Calculated properties

r²SCAN+U predicts that rhombohedral Mn₂Ca₃O₈ [R3̄m, rhombohedral] (remark: has imaginary modes; without LO-TO splitting) has a highest zone-center phonon of 903 cm-1.
r²SCAN+rVV10 gives orthorhombic NbAgCs₂S₄ [Fddd, orthorhombic] (remark: without LO-TO splitting) a highest zone-center phonon of 439 cm-1.
r²SCAN+rVV10 gives orthorhombic CuCsS [Cmcm, orthorhombic] (remark: without LO-TO splitting) a highest zone-center phonon of 427 cm-1.
DFT (r2SCAN) predicts that monoclinic AgPO₄ [C2/c, monoclinic] (remark: without LO-TO splitting) has a highest zone-center phonon of 1058 cm-1.
DFT (r2SCAN) predicts that monoclinic BaSe₂O₅ [P2₁/c, monoclinic] (remark: without LO-TO splitting) has a highest zone-center phonon of 875 cm-1.
r²SCAN+U gives tetragonal FeCuLuBaO₅ [P4mm, tetragonal] (remark: without LO-TO splitting) a highest zone-center phonon of 626 cm-1.
DFT (r2SCAN) gives rhombohedral Li₃KB₄O₈ [R3̄, rhombohedral] (remark: without LO-TO splitting) a highest zone-center phonon of 1451 cm-1.
DFT (r2SCAN) predicts that BaGeV2O8 [P-3] (remark: without LO-TO splitting) has a highest zone-center phonon of 970 cm-1.
r²SCAN+rVV10 gives trigonal Bi₄As₂S₃ [P3̄m1, trigonal] (remark: has imaginary modes; without LO-TO splitting) a highest zone-center phonon of 245 cm-1.
DFT (r2SCAN) gives cubic Ba₄NaSb₃O₁₂ [Im3̄m, cubic] (remark: without LO-TO splitting) a highest zone-center phonon of 752 cm-1.
DFT (r2SCAN) predicts that rhombohedral YCe₃La₄N₈ [R3̄m, rhombohedral] (remark: without LO-TO splitting) has a highest zone-center phonon of 459 cm-1.
DFT (r2SCAN) gives hexagonal CuCa₄P₃ [P6₃/mmc, hexagonal] (remark: without LO-TO splitting) a highest zone-center phonon of 321 cm-1.
DFT (r2SCAN) gives orthorhombic GaCuSeS [I2₁2₁2₁, orthorhombic] (remark: without LO-TO splitting) a highest zone-center phonon of 334 cm-1.
DFT (r2SCAN) gives ortho-II Cu₆Y₂Ba₄O₁₃ (remark: without LO-TO splitting) a highest zone-center phonon of 663 cm-1.
r²SCAN+U gives Ni(VO)2(PO4)2 [P21/c] (remark: without LO-TO splitting) a highest zone-center phonon of 1146 cm-1.
DFT (r2SCAN) gives orthorhombic Li₂Si₂O₅ [Pbcn, orthorhombic] (remark: without LO-TO splitting) a highest zone-center phonon of 1272 cm-1.